Simulation summary

At the r²SCAN (VASP) level, B on Al's site at the intrinsic stacking fault on (111) in AlP (space group F-43m) (charge 0) (remark: not checked against measurements; no larger than its uncertainty) shows a change in the fault energy per 1% of sites (of the Al sites, estimated for a dilute random solution) of 0.2 mJ/m².
At the HSE06 level, intermetallic BaAl2 (space group Fd-3m) (r2SCAN structure) shows a resistivity–mean free path product, constant-λ approximation of 15.0 ×10⁻¹⁶ Ω m².
At the a collision-limit estimate on ωB97M(2)//PBE0-D3(BJ) level, the gas-phase reaction AlCl2(NEt2) → AlCl2 + NEt2 (remark: not checked against measurements) shows an upper bound on log10(k∞/s⁻¹) at 200 °C of -23.3, an upper bound on log10(k∞/s⁻¹) at 300 °C of -15.8 and an upper bound on log10(k∞/s⁻¹) at 400 °C of -10.5.
According to scalar-relativistic ωB97M-V, a single gas-phase pair of neutral Be and Rb atoms (lowest electronic state found, relative to the separate atoms) (remark: not checked against measurements) has an interatomic potential energy U(r) at r = 2.4 Å of 1.123 eV, an interatomic potential energy U(r) at r = 2.6 Å of 0.716 eV, an interatomic potential energy U(r) at r = 2.8 Å of 0.338 eV and an interatomic potential energy U(r) at r = 3 Å of 0.115 eV.
At the r²SCAN+rVV10//rev-vdW-DF2 level, cyclo[CH(SiH3)CHCHCHCH]* -> cyclo[CH(SiH2)CHCHCHCH]* + H* on Si-terminated Mo3Si(110) (remark: not checked against measurements) shows a reaction energy with each species adsorbed separately of 0.20 eV.
At the transition-state theory on HSE06-D3(BJ)//r²SCAN+rVV10 level, (diethylamino)trimethylsilane adsorbed on OH-terminated amorphous HfO2 (6.7 OH nm⁻²) (1.19 nm² cell, gas at 10 Pa) (remark: not checked against measurements; one patch of a glass that a learned potential made) shows a log10(θ) at adsorption-desorption equilibrium for the intact molecule, 250 °C, reactions ignored of -4.0.
According to RPBE//rev-vdW-DF2, H2O_ads + I_ads → HI_ads + OH_ads over PtSi(011) with Si termination (cell axes b < a < c) (remark: not checked against measurements) has a reaction energy with each species adsorbed separately of 0.35 eV.
At the r²SCAN+rVV10 level, Mg-Ge co-doped wurtzite AlN with 4.17% Mg and 4.17% Ge on the cation sites (stress-free, one quasi-random Al44Mg2Ge2N48 cell) shows a static dielectric constant perpendicular to c at fixed strain of 7.84 and an ε_33^S (static) of 9.22.
According to RPBE//r²SCAN+rVV10, the reaction (O)2Al(OiPr)* + H2O → (O)2Al(OH)* + iPrOH (co-reactant's ligand exchange; following O-H* + AlMe2(OiPr) → O-AlMe(OiPr)* + CH4 and then O-H* + O-AlMe(OiPr)* → (O)2Al(OiPr)* + CH4; the grafted Al is bonded to one Al, two O and one OH of the surface) on hydroxylated (0001) surface of α-Al2O3 with a bridging OH density of 15.3 nm⁻² (1.37 nm² cell) (remark: r2SCAN+rVV10 missed its lab check on barriers) has a surface reaction barrier from the adsorbed reactant, E_act of 0.53 eV, a transition-state energy relative to the separated reactants of 0.30 eV, an E_b,rev referenced to the adsorbed products of 0.29 eV and a ΔE‡_overall, largest rise from any state to a subsequent one, desorption step included of 0.53 eV.
At the r²SCAN-D4//ωB97X-D3(BJ) level, electron-attachment-induced CO loss from gas-phase Mn(CO)2 giving Mn(CO)⁻ (remark: not checked against measurements) shows a thermochemical reaction threshold ΔE(0 K) of 1.12 eV.
According to optB88-vdW//rev-vdW-DF2, the reaction Mo((CH3)3CN)2* → Mo(CH3C(CH2)(CH3)N)((CH3)3CN)* + H* on Si-terminated tetragonal MoSi2(112) (remark: this method puts whole depositions too far uphill) has a reaction energy with each species adsorbed separately of -0.54 eV.
According to r²SCAN-D4//ωB97X-D3(BJ), the gas-phase dissociation SnCpCl3 → SnCpCl2 + Cl (remark: not checked against measurements) has an energy required to break the bond at T = 0 K of 3.48 eV.
According to r²SCAN molecular dynamics, one impact of a neutral 35 eV Ar atom on dimerized Si(100) (2×1) with a single Cl chemisorbed on every dimer atom (incident along the normal, on a line that passes 1.91 Å from Si 1.2 Å below the top and 0.14 Å from Si 2.5 Å below the top, slab at 0 K, depths below the host's highest atom, negative above it) (remark: one trajectory, not a mean) has a distance from the impinging particle to its closest neighbor after 548.7 fs of simulation time of 2.74 Å.
At the rev-vdW-DF2 level, SiClCH3 adsorbed on Si-terminated C54-TiSi2(111) shows a Bader net charge Q_ads of -0.15 e, a ΔΦ_ads at an area of 1.36 nm² per adsorbate of 0.00 eV and an upper end of the adsorbate's harmonic vibrational spectrum of 3033 cm⁻¹.
At the RPBE//rev-vdW-DF2 level, OH_ads → H_ads + O_ads on the (111) surface of platinum (remark: not checked against measurements) shows a reaction energy with each species adsorbed separately of 0.11 eV.
At the r2SCAN level, an O atom (bonded to 1 In, 1 Ga and 2 Zn; 3.83 Å from the defect) at an O vacancy (charge 0; the missing O was bonded to 1 In, 2 Ga and 1 Zn; nearest metals Ga at 1.7 Å, Ga at 1.7 Å, Zn at 1.8 Å, In at 2.7 Å and Ga at 3.2 Å) in amorphous In-Ga-Zn-O (In:Ga:Zn = 1:3:6) (remark: not checked against measurements; a learned potential made the glass; with the core hole its sign may differ) shows an initial-state O 1s core-level binding energy shift relative to the O average in the defect-free film of 0.23 eV and a change in the atom's initial-state O 1s binding energy on introducing the defect of 0.03 eV.
According to B2GP-PLYP-D3(BJ)//ωB97X-D3(BJ), the gas-phase dissociation GaMe2(hfac) → GaMe2 + hfac (hfac: hexafluoroacetylacetonato) (remark: not checked against measurements) has an energy required to break the bond at T = 0 K of 5.14 eV.
At the PBEsol + harmonic transition-state theory on rescaled RPBE geometries and vibrations level, migration of the N interstitial in Fe (space group Im-3m) (ferromagnetic, under 1 bar each of NH3 and H2, as if the solution stayed dilute and no compound formed) (remark: the same calculation in RPBE missed its lab check on diffusivities) shows a log10 P (permeability in atoms/m/s, T = 100 °C) of 2.9, a log10 P (permeability in atoms/m/s, T = 400 °C) of 12.2 and a log10 P (permeability in atoms/m/s, T = 800 °C) of 16.7.
At the r²SCAN+rVV10 level, an F atom (bonded to Si of the surface) of reacted XeF2 (split into FHOXe (with OH from the slab, with no bond to the surface) and F (on Si)) on α-cristobalite SiO2(101) with 4.9 single silanols per nm² (coverage 0.61 per nm²) (remark: other products may be lower) shows a d(F–Si_surf) of 1.58 Å and a vertical offset Δz from the highest non-H atom of the pre-adsorption surface of -0.3 Å.
According to harmonic transition-state theory on optB88-vdW//rev-vdW-DF2, Ru(acac)3* → Ru(acac)2* + acac* on H-precovered Ru(0001) (7.5 H/nm²) (1.59 nm² cell, acac: acetylacetonate) (remark: the same calculation in rev-vdW-DF2 missed its lab check on clean surfaces' barriers; any barrier to entering the layer is left out; DFT didn't follow the whole path; may be too fast, as any rise to the separated fragments isn't counted) has a log10 γ (reaction probability per gas-phase collision with the surface, no blocking by the layer, 300 °C) of 0.0.
At the scalar-relativistic LDA level, a single gas-phase pair of neutral Br and Sn atoms (lowest electronic state found, head-on collision, by centre-of-mass energy) (remark: not checked against measurements) shows a closest-approach distance at 1000 eV of 0.671 Å and a closest-approach distance at 3000 eV of 0.4734 Å.
At the ωB97M-V//PBE0-D3(BJ) level, the gas-phase reaction FeCpH(CO)2 → FeCpH(CO) + CO (remark: this method missed its lab check; unsure, as CCSD(T) disagrees) shows a bond dissociation energy at 298 K (as an enthalpy) of 148.1 kJ/mol, a reaction Gibbs energy, Δ_rG, at T = 298 K and p = 1 bar of 94 kJ/mol, a reaction Gibbs energy, Δ_rG, at T = 500 K and p = 1 bar of 56 kJ/mol and a reaction Gibbs energy, Δ_rG, at T = 700 K and p = 1 bar of 19 kJ/mol.
At the ωB97X-D3(BJ) level, the gas-phase abstraction Ru(cymene)(tmm) + H → Ru(cyclo[C(CH(CH3)2)CHCHC(CH2)CHCH])(tmm) + H2 (cymene: p-cymene, tmm: trimethylenemethane) shows a Hirshfeld charge q(Ru) in the first product of 0.35 e, a r(H-H) for the newly formed bond in product 2 of 0.76 Å and a H–H Mayer bond order (newly formed bond, second product) of 1.00.
According to harmonic transition-state theory on RPBE//rev-vdW-DF2, the reaction Mo(N(CH3)2)4* → Mo(CH3NCH2)(N(CH3)2)3* + H* on Mo(110) precovered with 11.4 H per nm² (1.75 nm² cell) (remark: may be too fast, as any rise to the separated fragments isn't counted; the reactant is unbound in this method, so this means little) has a log10 of the forward rate constant in s⁻¹ at 200 °C of 4.3, a log10 of the forward rate constant in s⁻¹ at 300 °C of 5.6 and a log10 of the forward rate constant in s⁻¹ at 400 °C of 6.6.